First-principles data

## Ni2V4O13 in C2/m
r2SCAN+U results
volume: 13.8 Å3/atom

## monoclinic potassium manganese chloride (K2MnCl4) in P2_1/m
r2SCAN+U+rVV10 results
remark: the magnetic order is undecided
largest atomic magnetic moment: 4.29 μB
saturation magnetic polarisation Js: 0.00 T
FM stabilisation energy against the most favourable competing order: 0.0 meV per magnetic atom

## LiGeReO6 in P312
r2SCAN results
calculated density: 6.01 g/cm³
formation energy ΔEcp relative to the most competing phases: 219 meV/atom
cohesive energy of the solid: 5.06 eV per atom

## Li4La3Ge4 in Immm
r2SCAN+rVV10 results
enthalpy of formation: -0.76 eV per atom

## Ni3Zr4S8 in Cm
r2SCAN results
elastic shear modulus: 52 GPa
elastic modulus (E): 133 GPa

## monoclinic Ca3MgSi2O8 in C2/c
HSE06 results
magnetization M: 0.00 μB per atom

## trigonal GeMo2Si3N8 in P3m1
HSE06 results
calculated lowest direct bandgap: 2.13 eV

## monoclinic Li2ZnGeO4 in Pc
r2SCAN results
r2SCAN high-frequency relative permittivity: 3.09

## tetragonal iron thorium nitride (Fe3ThN4) in I-42m
r2SCAN results
enthalpy of formation: -0.55 eV per atom

## RbW3Te3 in P63/m, no spin
r2SCAN+rVV10 results
elastic shear modulus: 21.9 GPa
elastic modulus (E): 54.5 GPa

## rhombohedral lithium vanadium oxide (Li8VO6) in R-3
r2SCAN results
calculated bandgap energy: 0.80 eV

## cubic manganese cobalt antimonide (Mn5Co3Sb4) in P-43m
r2SCAN results
largest atomic magnetic moment: 3.81 μB
saturation magnetic polarisation Js: 1.16 T
magnitude of the spin polarization at the Fermi level: 50 %
FM stabilisation energy against the most favourable competing order: 33 meV per magnetic atom